Q: What does HSE06 ΔSCF on r2SCAN+rVV10 geometries give for an N atom (in C4H12HfN2; bonded to 2 C and Hf, and to Zr of the surface) of the adsorbed product of the step O-H* + O-Hf(NMe2)3* → (O)2Hf(NMe2)2* + HNMe2 (earlier: Hf(NMe2)4 binds at O-H and loses NMe2 as HNMe2) on hydroxylated (-111) surface of monoclinic ZrO2 with 4.5 bridging OH groups per nm² (adsorption density 0.75 nm⁻²) (remark: its lab check passed, but had no case like this; the product may have lower forms)?
A: The N 1s BE (vs. E_vac of the adsorbate-free surface, one-point calibration to experiment) is 402.68 eV.